First-principles data

CaNiCo$_2$O$_6$ in Cm
functional: r²SCANh
energy gap at the r²SCANh level: 2.25 eV